1. Ca6Zn5Sn (Immm): r2SCAN+D3(BJ) formation energy per atom -0.33 eV per atom
2. TlHF2 (I4/mcm): vdW-DF3-opt2 (remark: doubtful: it includes the strain energy of another functional's geometry) formation energy per atom -1.80 eV per atom
3. TaMnNi6 (P4/mmm): AM05 (remark: doubtful: it includes the strain energy of another functional's geometry) formation energy per atom -0.23 eV per atom
4. Ba4Te3Se (Im-3m): hybrid DFT (HSE06) formation energy per atom -1.91 eV per atom